formula & space group & case & functional & remark & mean electron effective mass [electron masses] \\
\hline
Al2Ge2O7 & C2/m & at 9 GPa & HSE & - & 0.37 \\
Ca4SbBr5 & C2/m & +3% uniaxial strain along [010], other dimensions held & HSE & - & 0.50 \\
C3H8ClNO4 & P21/c & at 2 GPa & r2SCAN+D3(BJ) & - & 1.31 \\
Lu2S3 (lutetium sulfide) & Pnma & - & r²SCAN & - & 0.43 \\
Mg4 S1 Se2 Te1 & I-42m & - & GGA-PBEsol & - & 0.19 \\
Ir1 O6 Sc3 & R-3 & -1% (0001) biaxial strain & GGA-PBEsol & - & 2.58 \\
As1 Br1 H4 & P4/nmm & - & GLLB-SC & - & 0.81 \\
Au1 Cs2 H5 & I4mm & -1% (001) biaxial strain & HSE03 & - & 0.75 \\
CuAlTe2 & I-42d & -2.25% uniaxial strain along [001], other dimensions held & GGA-PBEsol & - & 0.17 \\
Cs1 S2 Sc1 & P63/mmc & pressurized to 1 GPa & GGA-PBEsol & - & 0.51 \\
Cl6 Co1 Cs1 Mn1 & P312 & - & HSE & doubtful & 5.04 \\
F12 Hf1 Pb2 Zr1 & C222 & - & r²SCAN & doubtful & 2.06 \\